Calculated properties

Crystal & System & Theory & Remark & Result \\
\hline
Ru(0001) (clean surface) & reaction Ru(C6H6)(chd) → C12H13Ru* + H* (by C-H scission; Ru(C6H6)(chd) = (benzene)(1,3-cyclohexadiene)ruthenium), 1.01 nm² cell, gas at 10 Pa & transition-state theory on optB88-vdW//r2SCAN+rVV10 & r2SCAN+rVV10 missed its lab check on sticking probabilities; assumes that the H is carried off; crowded by its periodic images; the adsorbed molecule has a nearly broken bond & lg(r_net / s⁻¹) per site, competing pathways excluded, T = 150 °C 4.2; lg(r_net / s⁻¹) per site, competing pathways excluded, T = 250 °C 4.2; lg(r_net / s⁻¹) per site, competing pathways excluded, T = 350 °C 4.1; lg(r_net / s⁻¹) per site, competing pathways excluded, T = 450 °C 4.1 \\
hcp titanium & Au_Ti center & RPBE & the same calculation in PBEsol missed its lab check & minimum principal component of the elastic dipole tensor (positive = expansive) -1.5 eV; P_2, elastic dipole tensor eigenvalue with P_1 ≤ P_2 ≤ P_3 (positive for expansion) -1.5 eV; P_1 (elastic dipole principal values ordered P_1 ≥ P_2 ≥ P_3, positive for dilatation of the crystal) 0.4 eV \\
ligand redistribution BCl3(g) + Al(C2H5)3(g) → BCl2CH2CH3(g) + Al(C2H5)2Cl(g) & - & PBE0-D3(BJ)//ωB97X-D3(BJ) & not checked against measurements & H(TS) − H(separated reactants) at 298 K on the singlet (S = 0) surface -9.3 kJ mol⁻¹ \\
amorphous Ta2O5 film surface with an areal OH density of 4.7/nm² & reaction O-[C5H13O2Si]* + MoO2Cl2 → O-MoO2Cl* + [C5H13O2Si]Cl at a full inhibitor layer of trimethoxy(propyl)silane (bound by Si(nPr)(OMe)3 + H* → SiC5H13O2* + CH4O; 1.6 per nm²), less one molecule per cell,, 1.27 nm² cell & r2SCAN+rVV10 & an unconfirmed saddle; one patch of a glass that a learned potential made; the slab has a lower form & transition-state Si–Cl distance (reacting atoms) 2.07 Å; transition-state Mo–O distance (reacting atoms) 1.83 Å; transition-state Si–O distance (reacting atoms) 2.07 Å; transition-state Mo–Cl distance (reacting atoms) 3.76 Å \\
amorphous InGaZnO_x (In/Ga/Zn molar ratio 2/1/3) & H atom (neighbours Zn at 1.70 Å (which has 3 O), In at 2.02 Å (4 O), In at 2.32 Å (5 O); nearest O at 2.72 and 2.92 Å) at an O vacancy holding one H (charge 0; as H on metal; the missing O was bonded to 2 In and 1 Zn; nearest metals Zn at 1.8 Å, In at 2.1 Å, In at 2.3 Å, In at 3.4 Å and Zn at 3.4 Å) & DFT (r2SCAN) & a learned potential made the glass; it may ionize in a larger cell; this form is never the stable one in HSE06 & atomic s spin population ρ_s in the PAW sphere 0.024 electrons \\
a free-standing (0001) film of 2 cation layers cut from hexagonal (P-3m1) La2O3 & indexed on a 3.9 × 3.9 × 6.1 Å cell, bare & r2SCAN+rVV10 & not checked against measurements; the k-mesh can miss a band edge & mean IE of the two faces 5.82 eV; electron affinity E_vac − E_C (avg. of both sides) 1.46 eV; computed electronic band gap (counting any surface states) 4.36 eV \\
amorphous In-Ga oxide (In:Ga = 3:1) & Ga atom (bonded to 5 O; 2.57 Å from the defect) at interstitial H (charge +1; as a hydroxyl; nearest metals In at 2.4 Å, Ga at 2.6 Å, In at 2.7 Å, In at 2.9 Å and Ga at 3.2 Å) & DFT (r2SCAN) & such values missed their lab check; a learned potential made the glass & ⁷¹Ga quadrupolar coupling constant C_Q -16.6 MHz; electric-field-gradient (EFG) asymmetry η 0.26 \\
amorphous InGaZnO4 & O atom (bonded to 1 In, 2 Ga and 1 Zn; 3.80 Å from the defect) at interstitial H (charge +1; as a hydroxyl; nearest metals Zn at 2.2 Å, In at 2.5 Å, In at 2.6 Å, Ga at 2.6 Å and In at 2.7 Å) & DFT (r2SCAN) & not checked against measurements; a learned potential made the glass; without the cell's charged background, about 0.2 eV higher per unit of positive charge; with the core hole its sign may differ & initial-state oxygen 1s core-electron binding energy minus its mean value in the film without defects 0.19 eV; defect-induced initial-state shift in the O 1s binding energy of the same atom 0.05 eV \\
amorphous HfO2 between TiN(001) electrodes with 5.2 more O per nm² & O atom (bonded to 1 Ti at 1.80 Å and 2 Hf at 2.08 to 2.21 Å; bonded to the added Ti; 3.9 Å into the amorphous HfO2 from the electrode's outer plane) at Ti on Hf's site (2.6 Å into the amorphous HfO2 from the electrode's outer plane) in a stack & LAK ΔSCF on r2SCAN geometries & atoms' shifts narrowly missed their lab check; one small model of the interface; the stack has a lower, rebuilt form & O 1s chemical shift relative to the same atom in the absence of the defect 0.05 eV \\
N on O's site in amorphous Ga-Zn oxide (Ga:Zn = 1:5) & at an O site originally bonded to Ga at 1.81 Å, Zn at 1.86 Å, Zn at 1.92 Å & HISS & a learned potential made the glass; not checked against measurements, and a related check on crystals missed; one site in one model & energy change on filling the oxygen vacancy from ½N2 (charge 0 before and -1 after, Fermi level at the conduction band edge, negative if favourable) 0.06 eV; energy change on filling the oxygen vacancy from ½N2 (charge +2 before and -1 after, Fermi level at the conduction band edge, negative if favourable) -0.58 eV \\
aqueous ionization of [Ce(C6H4O2)(H2O)6]⁺ to [Ce(C6H4O2)(OH)(H2O)4] and H⁺ accompanied by H2O loss & ligand, in any protonation state: catecholate & PBE0-D3(BJ)/SMD//B3LYP-D4 with 12 explicit outer waters & the same calculation in ωB97M-V/SMD missed its lab check; the method's mean absolute error on like measurements is 2.2 log units & pKa (25 °C) 10.1 \\
the gas-phase dissociation LaS⁺ → La⁺ + S & - & ωB97M-V//ωB97X-D3(BJ) & not checked against measurements; an atom's spin-orbit lowering may be too small & dissociation energy D_0 5.68 eV \\